Calculations on Zr6SnBi (Pm-3, #200) with DFT-r2SCAN yield a reflectivity (450 nm) of 45 %, a reflectivity (550 nm) of 56 %, a reflectivity (633 nm) of 57 % and a reflectivity (650 nm) of 57 %.
Calculations on BaRu4P12 (Im-3) with DFT-r2SCAN yield a reflectivity (450 nm) of 43 %, a reflectivity (550 nm) of 39 %, a reflectivity (633 nm) of 34 % and a reflectivity (650 nm) of 33 %.
With DFT-r2SCAN, we obtain for ordered HfIn0.8Al0.2 (P4/mmm, #123) a reflectivity (450 nm) of 45 %, a reflectivity (550 nm) of 48 %, a reflectivity (633 nm) of 49 % and a reflectivity (650 nm) of 49 %.
Calculations on ScMgIr2Ga2 (P-3m1, #164) with DFT-r2SCAN yield a reflectivity (450 nm) of 48 %, a reflectivity (550 nm) of 57 %, a reflectivity (633 nm) of 58 % and a reflectivity (650 nm) of 58 %.
With DFT-r2SCAN, we obtain for BaPdAs2 (Cmcm, #63) a reflectivity (450 nm) of 34 %, a reflectivity (550 nm) of 42 %, a reflectivity (633 nm) of 53 % and a reflectivity (650 nm) of 54 %.
With DFT-r2SCAN, we obtain for Ti3ZnIn2 (P4/mmm, #123) a reflectivity (450 nm) of 48 %, a reflectivity (550 nm) of 49 %, a reflectivity (633 nm) of 50 % and a reflectivity (650 nm) of 50 %.
With DFT-r2SCAN, we obtain for Zr5Mn (Cmmm, #65) a reflectivity (450 nm) of 59 %, a reflectivity (550 nm) of 58 %, a reflectivity (633 nm) of 58 % and a reflectivity (650 nm) of 58 %.
Calculations on Nb2CoAl3 (P6_3/mmc, #194) with DFT-r2SCAN yield a reflectivity (450 nm) of 51 %, a reflectivity (550 nm) of 52 %, a reflectivity (633 nm) of 53 % and a reflectivity (650 nm) of 53 %.
Calculations on Ca2NiRhSn2 (Pmc2_1, #26) with DFT-r2SCAN yield a reflectivity (450 nm) of 48 %, a reflectivity (550 nm) of 41 %, a reflectivity (633 nm) of 52 % and a reflectivity (650 nm) of 54 %.
With DFT-r2SCAN, we obtain for MgZn6Ga2 (Immm, #71) a reflectivity (450 nm) of 83 %, a reflectivity (550 nm) of 85 %, a reflectivity (633 nm) of 86 % and a reflectivity (650 nm) of 86 %.
With DFT-r2SCAN, we obtain for PdCu2Zn3 (P4/mmm, #123) a reflectivity (450 nm) of 53 %, a reflectivity (550 nm) of 75 %, a reflectivity (633 nm) of 86 % and a reflectivity (650 nm) of 87 %.
With DFT-r2SCAN, we obtain for SrCu4Zn9 (I4/mcm, #140) a reflectivity (450 nm) of 63 %, a reflectivity (550 nm) of 61 %, a reflectivity (633 nm) of 65 % and a reflectivity (650 nm) of 67 %.
With DFT-r2SCAN, we obtain for Ti3VN4 (Pm-3m) a reflectivity (450 nm) of 36 %, a reflectivity (550 nm) of 65 %, a reflectivity (633 nm) of 67 % and a reflectivity (650 nm) of 67 %.
Calculations on Ba3Zn8Al3 (Immm, #71) with DFT-r2SCAN yield a reflectivity (450 nm) of 61 %, a reflectivity (550 nm) of 64 %, a reflectivity (633 nm) of 61 % and a reflectivity (650 nm) of 61 %.
With DFT-r2SCAN, we obtain for Mg6Ag2Al (Immm) a reflectivity (450 nm) of 84 %, a reflectivity (550 nm) of 84 %, a reflectivity (633 nm) of 84 % and a reflectivity (650 nm) of 84 %.
With DFT-r2SCAN, we obtain for La3Mg3AuTl2 (P-62m) a reflectivity (450 nm) of 54 %, a reflectivity (550 nm) of 57 %, a reflectivity (633 nm) of 60 % and a reflectivity (650 nm) of 59 %.
With DFT-r2SCAN, we obtain for Y2Zn15Al2 (R-3m, #166) a reflectivity (450 nm) of 70 %, a reflectivity (550 nm) of 64 %, a reflectivity (633 nm) of 64 % and a reflectivity (650 nm) of 64 %.
With DFT-r2SCAN, we obtain for NiAs-type AlAs (P63/mmc) a reflectivity (450 nm) of 47 %, a reflectivity (550 nm) of 56 %, a reflectivity (633 nm) of 55 % and a reflectivity (650 nm) of 53 %.
With DFT-r2SCAN, we obtain for TaGa2 (Cmcm, #63) a reflectivity (450 nm) of 49 %, a reflectivity (550 nm) of 46 %, a reflectivity (633 nm) of 47 % and a reflectivity (650 nm) of 47 %.
With DFT-r2SCAN, we obtain for Ta2Mn3Ge (P63/mmc) a reflectivity (450 nm) of 54 %, a reflectivity (550 nm) of 56 %, a reflectivity (633 nm) of 56 % and a reflectivity (650 nm) of 56 %.
With DFT-r2SCAN, we obtain for MoBe12 (I4/mmm, #139) a reflectivity (450 nm) of 43 %, a reflectivity (550 nm) of 40 %, a reflectivity (633 nm) of 53 % and a reflectivity (650 nm) of 55 %.
Calculations on Sr2CaRh (Cmcm, #63) with r2SCAN+rVV10 yield a reflectivity (450 nm) of 49 %, a reflectivity (550 nm) of 51 %, a reflectivity (633 nm) of 54 % and a reflectivity (650 nm) of 55 %.
Calculations on Sc2RhGa2 (C2/m, #12) with DFT-r2SCAN yield a reflectivity (450 nm) of 45 %, a reflectivity (550 nm) of 51 %, a reflectivity (633 nm) of 58 % and a reflectivity (650 nm) of 58 %.
With DFT-r2SCAN, we obtain for BaPd4Al8 (I4/mmm, #139) a reflectivity (450 nm) of 51 %, a reflectivity (550 nm) of 53 %, a reflectivity (633 nm) of 55 % and a reflectivity (650 nm) of 55 %.
Calculations on Ba2SrSbN (P4/mmm, #123) with r2SCAN+rVV10 yield a reflectivity (450 nm) of 31 %, a reflectivity (550 nm) of 30 %, a reflectivity (633 nm) of 30 % and a reflectivity (650 nm) of 30 %.
Calculations on Ba2Pt3AuSn4 (P-4m2, #115) with DFT-r2SCAN yield a reflectivity (450 nm) of 46 %, a reflectivity (550 nm) of 62 %, a reflectivity (633 nm) of 67 % and a reflectivity (650 nm) of 67 %.
With DFT-r2SCAN, we obtain for Ti3Ni3GeSi2 (P-62m, #189) a reflectivity (450 nm) of 46 %, a reflectivity (550 nm) of 51 %, a reflectivity (633 nm) of 50 % and a reflectivity (650 nm) of 50 %.
Calculations on Hf2BiAs (R3m, #160) with DFT-r2SCAN yield a reflectivity (450 nm) of 48 %, a reflectivity (550 nm) of 51 %, a reflectivity (633 nm) of 50 % and a reflectivity (650 nm) of 50 %.
Calculations on Ba2Zn4SnGe3 (P-4m2) with DFT-r2SCAN yield a reflectivity (450 nm) of 56 %, a reflectivity (550 nm) of 51 %, a reflectivity (633 nm) of 48 % and a reflectivity (650 nm) of 48 %.
Calculations on CuTi8N4 (C2/m) with DFT-r2SCAN yield a reflectivity (450 nm) of 46 %, a reflectivity (550 nm) of 50 %, a reflectivity (633 nm) of 50 % and a reflectivity (650 nm) of 51 %.
Calculations on SrCa2Ge6 (P6/mmm) with DFT-r2SCAN yield a reflectivity (450 nm) of 53 %, a reflectivity (550 nm) of 51 %, a reflectivity (633 nm) of 49 % and a reflectivity (650 nm) of 48 %.
Calculations on Mg8Ir2Bi3 (Cmmm, #65) with DFT-r2SCAN yield a reflectivity (450 nm) of 47 %, a reflectivity (550 nm) of 55 %, a reflectivity (633 nm) of 58 % and a reflectivity (650 nm) of 58 %.